Calculated properties

harmonic transition-state theory on optB88-vdW//rev-vdW-DF2 predicts that the reaction Ru(Me-amd)2(CO)2* → Ru(Me-amd)(CO)2* + Me-amd* on Ru(10-15) precovered with 5.9 CO per nm² (1.69 nm² cell, Me-amd: N,N'-dimethylacetamidinate) (remark: the same calculation in rev-vdW-DF2 missed its lab check on clean surfaces' barriers; any barrier to entering the layer is left out; may be too fast, as any rise to the separated fragments isn't counted) has a base-10 logarithm of the reaction probability per incident gas molecule at 300 °C, if not blocked by the layer of 0.0.
harmonic transition-state theory on rev-vdW-DF2 predicts that HCHO* → HCO* + H* on Rh(111) already carrying 9.9 × 10¹⁴ CO/cm² (1.01 nm² cell) (remark: this method missed its lab check on clean surfaces' barriers; the barrier may be too high, as the path starts above the reactants' lowest state; any barrier to entering the layer is left out) has a base-10 logarithm of the reaction probability per incident gas molecule at 300 °C, if not blocked by the layer of -2.0.
harmonic transition-state theory on optB88-vdW//rev-vdW-DF2 predicts that the reaction Ir(acac)(CO)2* → Ir(acac)(CO)* + CO* on Ir(211) precovered with 7.7 NH per nm² (1.82 nm² cell, acac: acetylacetonate) (remark: the same calculation in rev-vdW-DF2 missed its lab check on clean surfaces' barriers; the barrier may be far too high, as the path may not begin at the reactant's lowest pose; the surface itself rearranges; the layer rearranges into a higher form than its reference, and a lower one may exist; may be too fast, as any rise to the separated fragments isn't counted) has a base-10 logarithm of the reaction probability per incident gas molecule at 300 °C, if not blocked by the layer of 0.0.
harmonic transition-state theory on rev-vdW-DF2 gives the dissociation of adsorbed CH3OH into adsorbed CH3O and H on Cl-precovered Mo(110) (5.3 Cl atoms per nm²) (1.12 nm² cell) (remark: this method missed its lab check on clean surfaces' barriers; the layer rearranges into a higher form than its reference, and a lower one may exist; any barrier to entering the layer is left out) a base-10 logarithm of the reaction probability per incident gas molecule at 300 °C, if not blocked by the layer of -1.1.
harmonic transition-state theory on rev-vdW-DF2 predicts that the reaction SiH3CH3* → SiH2CH3* + H* on Si-terminated tetragonal MoSi2(112) precovered with 8.1 Cl per nm² (1.24 nm² cell) (remark: this method missed its lab check on clean surfaces' barriers; the layer has a lower arrangement that the search missed; the surface itself rearranges; the layer rearranges into a higher form than its reference, and a lower one may exist; may include a further rebuilding of the surface) has a base-10 logarithm of the reaction probability per incident gas molecule at 300 °C, if not blocked by the layer of -15.2.
harmonic transition-state theory on RPBE//rev-vdW-DF2 predicts that the reaction Si2Cl6* → 2 SiCl3* on Co/Si-terminated CoSi(100) precovered with 6.8 Cl per nm² (1.17 nm² cell) (remark: the layer rearranges into a higher form than its reference, and a lower one may exist; only an estimate, as no saddle converged; may be too fast, as any rise to the separated fragments isn't counted) has a base-10 logarithm of the reaction probability per incident gas molecule at 300 °C, if not blocked by the layer of -59.7.
harmonic transition-state theory on r²SCAN+rVV10//rev-vdW-DF2 predicts that the reaction Ni(dmap)2* → Ni(CH3N(CH3)CH2C(CH3)O)(dmap)* + H* on Al/Ni-terminated NiAl(110) precovered with 1.8 CH3CH(CH2)CH3 per nm² (1.64 nm² cell, dmap: 1-dimethylamino-2-propoxide) (remark: the same calculation in rev-vdW-DF2 missed its lab check on clean surfaces' barriers; the barrier may be far too high, as the path may not begin at the reactant's lowest pose; any barrier to entering the layer is left out; may be too fast, as any rise to the separated fragments isn't counted) has a base-10 logarithm of the reaction probability per incident gas molecule at 300 °C, if not blocked by the layer of 0.0.
harmonic transition-state theory on RPBE//rev-vdW-DF2 gives the reaction Ti(CH3)Cl3* → Ti(CH2)Cl3* + H* on Si-terminated C54-TiSi2(111) precovered with 17.6 Ti per nm² (1.36 nm² cell) (remark: the program warned about an electronic state; may be too fast, as any rise to the separated fragments isn't counted) a log10 of the reaction probability per incident gas molecule at 300 °C of 0.0.
harmonic transition-state theory on RPBE//rev-vdW-DF2 gives Ni(PF3)4* → Ni(PF3)3* + PF3* on the (111) face of NiSi, Ni/Si-terminated, with 3.9 I nm⁻² preadsorbed (1.54 nm² cell) (remark: may be too fast, as any rise to the separated fragments isn't counted) a base-10 logarithm of the reaction probability per incident gas molecule at 300 °C, if not blocked by the layer of -15.9.
harmonic transition-state theory on r²SCAN+rVV10//rev-vdW-DF2 gives the surface reaction AlI(a) → Al(a) + I(a) over Al/Rh-terminated RhAl(110) precovered by O at 8.9 per nm² (1.01 nm² cell) (remark: the same calculation in rev-vdW-DF2 missed its lab check on clean surfaces' barriers; the surface itself rearranges; may include a further rebuilding of the surface; any barrier to entering the layer is left out) a base-10 logarithm of the reaction probability per incident gas molecule at 300 °C, if not blocked by the layer of 0.0.